- SrCa4O5 [C2/m], holes: r²SCAN with spin–orbit coupling maximum S²σ/τ at 300 K 20 ×10¹⁰ W/(m K² s), maximum S²σ/τ at 600 K 50 ×10¹⁰ W/(m K² s), maximum S²σ/τ at 900 K 69 ×10¹⁰ W/(m K² s)